Computed values

crystal & system & method & remark & reverse activation energy from the adsorbed products [eV] \\
\hline
otherwise clean (11-20)-oriented InN surface & reaction CH3* + H* → CH4(g) (recombinative desorption) at two bonded surface atoms (In-CH3 and N-H), cell cross-section 1.40 nm² parallel to the surface & rev-vdW-DF2//r²SCAN+rVV10 & r2SCAN+rVV10 missed its lab check on barriers; a higher saddle may lie on the way; the saddle covers only a later part of the step; the saddle covers only part of the step; the surface rearranged as it relaxed & 0.88 \\